Computed values

DFT-LDA predicts that polar orthorhombic (Pca21) HfO2 with Gd on 12.5% of the cation sites and compensating vacancies on 3.12% of the O sites (clamped to the polar phase's (111) plane at -2% biaxial strain, in its own lowest orientation, one quasi-random Hf28Gd4O62 cell) (remark: not checked against measurements) has a shortest cell edge in the pseudocubic setting of 5.010 angstrom, a middle pseudocubic lattice parameter of 5.046 angstrom and a maximum pseudocubic lattice parameter of 5.155 angstrom.
r²SCAN predicts that the antipolar Pbca phase of Hf₀.₅Zr₀.₅O₂ with Cr substituted on 12.5% of the cation sites and 3.12% of the O sites vacant for charge compensation (zero stress, one Hf₁₄Zr₁₄Cr₄O₆₂ special quasirandom structure (SQS)) (remark: not checked against measurements) has a shortest cell edge in the pseudocubic setting of 5.022 angstrom, a middle pseudocubic lattice parameter of 5.046 angstrom and a maximum pseudocubic lattice parameter of 5.201 angstrom.
DFT-LDA gives polar orthorhombic (Pca21) ZrO2 with La on 6.25% of the cation sites and Ta on 6.25% of the cation sites (clamped to the polar phase's (001) plane at +2% biaxial strain, in its own lowest orientation, one quasi-random Zr28La2Ta2O64 cell) (remark: not checked against measurements) a shortest cell edge in the pseudocubic setting of 4.979 angstrom, a middle pseudocubic lattice parameter of 5.153 angstrom and a maximum pseudocubic lattice parameter of 5.335 angstrom.
GGA-PBEsol predicts that Al/Ta co-substituted Pca2₁ Hf₀.₅Zr₀.₅O₂ (Al on 6.25% of cation sites, Ta on 6.25% of cation sites) (epitaxial constraint: polar phase (001), biaxial strain 0%, orientation of lowest energy for this phase, 1 SQS, Hf₁₄Zr₁₄Al₂Ta₂O₆₄) (remark: not checked against measurements) has a shortest cell edge in the pseudocubic setting of 4.996 angstrom, a middle pseudocubic lattice parameter of 5.032 angstrom and a maximum pseudocubic lattice parameter of 5.243 angstrom.
GGA-PBEsol gives Pca2₁ HfO₂ with 6.25% Gd on cation sites, compensated by vacancies on 1.56% of O sites (epitaxial constraint: polar phase (001), biaxial strain +1%, orientation of lowest energy for this phase, 1 SQS, Hf₃₀Gd₂O₆₃) (remark: not checked against measurements) a shortest cell edge in the pseudocubic setting of 5.013 angstrom, a middle pseudocubic lattice parameter of 5.086 angstrom and a maximum pseudocubic lattice parameter of 5.299 angstrom.
GGA-PBEsol predicts that monoclinic (P21/c) Hf0.5Zr0.5O2 with Na on 6.25% of the cation sites and compensating vacancies on 4.69% of the O sites (stress-free, one quasi-random Hf15Zr15Na2O61 cell) (remark: not checked against measurements) has a shortest cell edge in the pseudocubic setting of 5.125 angstrom, a middle pseudocubic lattice parameter of 5.187 angstrom and a maximum pseudocubic lattice parameter of 5.302 angstrom.
DFT-LDA gives tetragonal (P42/nmc) HfO₂ co-doped with 3.12 at.% Mg and 6.25 at.% Ta (cation basis) (zero stress, one Hf₂₉Ta₂MgO₆₄ special quasirandom structure (SQS)) (remark: not checked against measurements) a shortest cell edge in the pseudocubic setting of 5.000 angstrom, a middle pseudocubic lattice parameter of 5.003 angstrom and a maximum pseudocubic lattice parameter of 5.110 angstrom.
r²SCAN predicts that the antipolar Pbca phase of Hf₀.₅Zr₀.₅O₂ with Be substituted on 3.12% of the cation sites and 1.56% of the O sites vacant for charge compensation (epitaxial constraint: polar phase (001), biaxial strain 0%, orientation of lowest energy for this phase, 1 SQS, Zr₁₆Hf₁₅BeO₆₃) (remark: not checked against measurements) has a shortest cell edge in the pseudocubic setting of 5.028 angstrom, a middle pseudocubic lattice parameter of 5.049 angstrom and a maximum pseudocubic lattice parameter of 5.261 angstrom.
r2SCAN+rVV10 gives Pca2₁ ZrO₂ with 6.25% Mg on cation sites, compensated by vacancies on 3.12% of O sites (epitaxial constraint: polar phase (111), biaxial strain +2%, orientation of lowest energy for this phase, 1 SQS, Zr₃₀Mg₂O₆₂) (remark: not checked against measurements; the best-oriented polar phase is strongly distorted) a shortest cell edge in the pseudocubic setting of 5.094 angstrom, a middle pseudocubic lattice parameter of 5.125 angstrom and a maximum pseudocubic lattice parameter of 5.260 angstrom.
GGA-PBEsol gives the antipolar Pbca phase of ZrO₂ with Gd substituted on 12.5% of the cation sites and 3.12% of the O sites vacant for charge compensation (epitaxial constraint: polar phase (111), biaxial strain -2%, orientation of lowest energy for this phase, 1 SQS, Zr₂₈Gd₄O₆₂) (remark: not checked against measurements) a shortest cell edge in the pseudocubic setting of 5.085 angstrom, a middle pseudocubic lattice parameter of 5.118 angstrom and a maximum pseudocubic lattice parameter of 5.198 angstrom.
r²SCAN predicts that antipolar orthorhombic (Pbca) Hf0.5Zr0.5O2 with Mg on 6.25% of the cation sites and compensating vacancies on 3.12% of the O sites (clamped to the polar phase's (111) plane at -2% biaxial strain, in its own lowest orientation, one quasi-random Hf15Zr15Mg2O62 cell) (remark: not checked against measurements) has a shortest cell edge in the pseudocubic setting of 4.988 angstrom, a middle pseudocubic lattice parameter of 5.067 angstrom and a maximum pseudocubic lattice parameter of 5.191 angstrom.
GGA-PBEsol gives antipolar orthorhombic (Pbca) ZrO2 with Sr on 6.25% of the cation sites and W on 6.25% of the cation sites (stress-free, one quasi-random Zr28Sr2W2O64 cell) (remark: not checked against measurements) a shortest cell edge in the pseudocubic setting of 5.052 angstrom, a middle pseudocubic lattice parameter of 5.100 angstrom and a maximum pseudocubic lattice parameter of 5.254 angstrom.
r²SCAN gives monoclinic (P21/c) HfO₂ with La on 12.5% of the cation sites and compensating vacancies on 3.12% of the O sites, with the dopants filling adjacent cation planes in turn, normal to the polar phase's a axis (Hf₂₈La₄O₆₂ periodic cell, no epitaxial constraint, relaxed lattice) (remark: not checked against measurements) a shortest cell edge in the pseudocubic setting of 5.189 angstrom, a middle pseudocubic lattice parameter of 5.196 angstrom and a maximum pseudocubic lattice parameter of 5.367 angstrom.
HSE predicts that tetragonal P42/nmc Hf₀.₇₅Zr₀.₂₅O₂ with Gd substituting 6.25% of the cation sites and charge-compensating vacancies on 1.56% of the O sites (zero stress, one Hf₂₃Zr₇Gd₂O₆₃ special quasirandom structure (SQS)) (remark: not checked against measurements) has a shortest cell edge in the pseudocubic setting of 5.086 angstrom, a middle pseudocubic lattice parameter of 5.099 angstrom and a maximum pseudocubic lattice parameter of 5.180 angstrom.
DFT-LDA gives Pca2₁ Hf₀.₅Zr₀.₅O₂ with 3.12% Zn on cation sites, compensated by vacancies on 1.56% of O sites (epitaxial constraint: polar phase (111), biaxial strain +2%, orientation of lowest energy for this phase, 1 SQS, Zr₁₆Hf₁₅ZnO₆₃) (remark: not checked against measurements) a shortest cell edge in the pseudocubic setting of 5.039 angstrom, a middle pseudocubic lattice parameter of 5.053 angstrom and a maximum pseudocubic lattice parameter of 5.238 angstrom.
HSE gives the P21/c monoclinic phase of ZrO₂ with Tm dopants at 6.25% of cation sites and charge-neutralizing O vacancies at 1.56% of sites (zero stress, one Zr₃₀Tm₂O₆₃ special quasirandom structure (SQS)) (remark: not checked against measurements) a shortest cell edge in the pseudocubic setting of 5.167 angstrom, a middle pseudocubic lattice parameter of 5.212 angstrom and a maximum pseudocubic lattice parameter of 5.333 angstrom.
r²SCAN gives tetragonal (P42/nmc) ZrO2 with Ho on 18.8% of the cation sites and compensating vacancies on 4.69% of the O sites (stress-free, one quasi-random Zr26Ho6O61 cell) (remark: not checked against measurements; the tetragonal cell has distorted in this method; nearer to cubic than to tetragonal) a shortest cell edge in the pseudocubic setting of 5.157 angstrom, a middle pseudocubic lattice parameter of 5.159 angstrom and a maximum pseudocubic lattice parameter of 5.164 angstrom.
DFT-LDA predicts that Pca2₁ HfO₂ with 3.12% Be on cation sites, compensated by vacancies on 1.56% of O sites (epitaxial constraint: polar phase (001), biaxial strain +2%, orientation of lowest energy for this phase, 1 SQS, Hf₃₁BeO₆₃) (remark: not checked against measurements) has a shortest cell edge in the pseudocubic setting of 4.918 angstrom, a middle pseudocubic lattice parameter of 5.092 angstrom and a maximum pseudocubic lattice parameter of 5.286 angstrom.
GGA-PBEsol gives (Al, V):Hf₀.₅Zr₀.₅O₂, antipolar orthorhombic Pbca, Al/(all cations) = 9.38%, V/(all cations) = 9.38% (zero stress, one Hf₁₃Zr₁₃Al₃V₃O₆₄ special quasirandom structure (SQS)) (remark: not checked against measurements) a shortest cell edge in the pseudocubic setting of 4.955 angstrom, a middle pseudocubic lattice parameter of 5.040 angstrom and a maximum pseudocubic lattice parameter of 5.183 angstrom.
DFT-LDA predicts that the antipolar Pbca phase of HfO₂ with Y substituted on 12.5% of the cation sites and 3.12% of the O sites vacant for charge compensation (epitaxial constraint: polar phase (001), biaxial strain 0%, orientation of lowest energy for this phase, 1 SQS, Hf₂₈Y₄O₆₂) (remark: not checked against measurements) has a shortest cell edge in the pseudocubic setting of 5.016 angstrom, a middle pseudocubic lattice parameter of 5.057 angstrom and a maximum pseudocubic lattice parameter of 5.188 angstrom.
r²SCAN gives the antipolar Pbca phase of ZrO₂ with 3.12% cation-site La and 1.56% anion-site Cl substitution (zero stress, one Zr₃₁LaO₆₃Cl special quasirandom structure (SQS)) (remark: not checked against measurements) a shortest cell edge in the pseudocubic setting of 5.077 angstrom, a middle pseudocubic lattice parameter of 5.131 angstrom and a maximum pseudocubic lattice parameter of 5.302 angstrom.
GGA-PBEsol predicts that scandium and hydrogen co-doped monoclinic HfO₂ (P21/c) with cation-site and anion-site dopant fractions of 6.25% and 3.12% respectively (zero stress, one Hf₃₀Sc₂O₆₂H₂ special quasirandom structure (SQS)) (remark: not checked against measurements) has a shortest cell edge in the pseudocubic setting of 5.100 angstrom, a middle pseudocubic lattice parameter of 5.163 angstrom and a maximum pseudocubic lattice parameter of 5.270 angstrom.
r2SCAN+rVV10 predicts that non-polar orthorhombic (Pbcn) HfO2 with Y on 6.25% of the cation sites and Nb on 6.25% of the cation sites (clamped to the polar phase's (001) plane at 0% biaxial strain, in its own lowest orientation, one quasi-random Hf28Y2Nb2O64 cell) (remark: not checked against measurements) has a shortest cell edge in the pseudocubic setting of 5.030 angstrom, a middle pseudocubic lattice parameter of 5.240 angstrom and a maximum pseudocubic lattice parameter of 5.621 angstrom.
r2SCAN+rVV10 gives (Si, Sn):HfO₂, antipolar orthorhombic Pbca, Si/(all cations) = 6.25%, Sn/(all cations) = 6.25% (zero stress, one Hf₂₈Si₂Sn₂O₆₄ special quasirandom structure (SQS)) (remark: not checked against measurements) a shortest cell edge in the pseudocubic setting of 4.969 angstrom, a middle pseudocubic lattice parameter of 5.047 angstrom and a maximum pseudocubic lattice parameter of 5.182 angstrom.
r²SCAN gives Sn-doped polar orthorhombic HfO₂ (Pca2₁) with Sn on 6.25% of cation sites (epitaxial constraint: polar phase (001), biaxial strain -2%, orientation of lowest energy for this phase, 1 SQS, Hf₃₀Sn₂O₆₄) (remark: not checked against measurements) a shortest cell edge in the pseudocubic setting of 4.927 angstrom, a middle pseudocubic lattice parameter of 5.150 angstrom and a maximum pseudocubic lattice parameter of 5.273 angstrom.
DFT-LDA predicts that monoclinic HfO₂, space group P21/c, with Sc on 12.5% and Mo on 6.25% of cation sites (zero stress, one Hf₂₆Sc₄Mo₂O₆₄ special quasirandom structure (SQS)) (remark: not checked against measurements) has a shortest cell edge in the pseudocubic setting of 5.029 angstrom, a middle pseudocubic lattice parameter of 5.126 angstrom and a maximum pseudocubic lattice parameter of 5.189 angstrom.
r2SCAN+rVV10 predicts that Pbcn-phase Hf₀.₅Zr₀.₅O₂ (epitaxial constraint: polar phase (101), biaxial strain +3%, orientation of lowest energy for this phase, 1 SQS, Hf₁₆Zr₁₆O₆₄) (remark: not checked against measurements) has a shortest cell edge in the pseudocubic setting of 4.959 angstrom, a middle pseudocubic lattice parameter of 5.191 angstrom and a maximum pseudocubic lattice parameter of 5.672 angstrom.
DFT-LDA predicts that centrosymmetric tetragonal P42/nmc HfO₂ with S on 6.25% of the anion positions (Hf₃₂O₆₀S₄ periodic cell, no epitaxial constraint, relaxed lattice) (remark: not checked against measurements; the tetragonal cell is distorted, and is tetragonal only on average) has a shortest cell edge in the pseudocubic setting of 5.092 angstrom, a middle pseudocubic lattice parameter of 5.100 angstrom and a maximum pseudocubic lattice parameter of 5.213 angstrom.
r2SCAN+rVV10 predicts that antipolar orthorhombic (Pbca) HfO2 with Y on 9.38% of the cation sites and P on 9.38% of the cation sites (stress-free, one quasi-random Hf26Y3P3O64 cell) (remark: not checked against measurements) has a shortest cell edge in the pseudocubic setting of 5.055 angstrom, a middle pseudocubic lattice parameter of 5.108 angstrom and a maximum pseudocubic lattice parameter of 5.231 angstrom.
DFT-LDA gives antipolar orthorhombic (Pbca) ZrO2 with La on 6.25% of the cation sites and Mo on 3.12% of the cation sites (stress-free, one quasi-random Zr29La2MoO64 cell) (remark: not checked against measurements) a shortest cell edge in the pseudocubic setting of 5.025 angstrom, a middle pseudocubic lattice parameter of 5.063 angstrom and a maximum pseudocubic lattice parameter of 5.229 angstrom.
HSE predicts that monoclinic HfO₂, space group P21/c, with Y on 6.25% and Mo on 3.12% of cation sites (zero stress, one Hf₂₉Y₂MoO₆₄ special quasirandom structure (SQS)) (remark: not checked against measurements) has a shortest cell edge in the pseudocubic setting of 5.140 angstrom, a middle pseudocubic lattice parameter of 5.183 angstrom and a maximum pseudocubic lattice parameter of 5.321 angstrom.
DFT-LDA predicts that the nonpolar Pbcn phase of HfO₂ with 6.25% cation-site Al and 3.12% anion-site H substitution (zero stress, one Hf₃₀Al₂O₆₂H₂ special quasirandom structure (SQS)) (remark: not checked against measurements) has a shortest cell edge in the pseudocubic setting of 4.877 angstrom, a middle pseudocubic lattice parameter of 5.111 angstrom and a maximum pseudocubic lattice parameter of 5.602 angstrom.